Simulation summary

DFT (r2SCAN) predicts that TaPtCu intermetallic in Ama2, orthorhombic has a compression modulus of 234 GPa.